DFT results

- intermetallic Hf<sub>15</sub>Zr (space group P-6m2, no. 187): r²SCAN reflectivity (450 nm) 57 %, reflectivity (550 nm) 59 %, reflectivity (633 nm) 53 %, reflectivity (650 nm) 53 %
- Hf<sub>5</sub>C<sub>4</sub>N (space group Immm, no. 71): r²SCAN reflectivity (450 nm) 36 %, reflectivity (550 nm) 37 %, reflectivity (633 nm) 37 %, reflectivity (650 nm) 36 %
- holmium nickel silicide Ho<sub>3</sub>Ni<sub>6</sub>Si<sub>2</sub> (space group Im-3m, no. 229): r²SCAN reflectivity (450 nm) 48 %, reflectivity (550 nm) 67 %, reflectivity (633 nm) 68 %, reflectivity (650 nm) 69 %
- Bi2Fe2O7 (space group Fd-3m): r2SCAN+U reflectivity (450 nm) 33 %, reflectivity (550 nm) 29 %, reflectivity (633 nm) 27 %, reflectivity (650 nm) 25 %